Computed values

| crystal | space group | case | theory | result |
|---|---|---|---|---|
| TiMoTe4 | C2/m | +2% uniaxial strain along [010] | rev-vdW-DF2 | longest distance from Ti to its first shell of neighbours 2.782 Å; mean transverse strain -0.495 % |
| Mo2NbTi | Imm2, No. 44 | +0.8% biaxial strain parallel to (001) | PBEsol | longest distance from Ti to its first shell of neighbours 3.182 Å; strain normal to the (001) plane -0.867 % |
| PdTiSi2 | Pmc2_1, No. 26 | -2.4% uniaxial deformation along [001] | PBEsol | longest distance from Ti to its first shell of neighbours 2.795 Å; mean transverse strain 0.806 % |
| Ti3HfSi4 | P2_1/m, No. 11 | -0.75% uniaxial deformation along [100] | r2SCAN | longest distance from Ti to its first shell of neighbours 2.828 Å; mean transverse strain 0.173 % |
| ZrTi3O8 | Cm | +1.5% biaxial strain in the (010) plane | PBEsol | longest distance from Ti to its first shell of neighbours 2.116 Å; strain normal to the (010) plane -1.220 % |
| Ti3NbO8 | C222, No. 21 | - | PBE | longest distance from Ti to its first shell of neighbours 2.017 Å |
| Ti2CSi | Pmm2, No. 25 | +2.4% biaxial strain parallel to (001) | PBEsol | longest distance from Ti to its first shell of neighbours 2.236 Å; strain normal to the (001) plane -1.601 % |
| TiHfPbSrO6 | Pmmm, No. 47 | -1.5% biaxial strain parallel to (001) | PBEsol | longest distance from Ti to its first shell of neighbours 1.985 Å; strain normal to the (001) plane 1.118 % |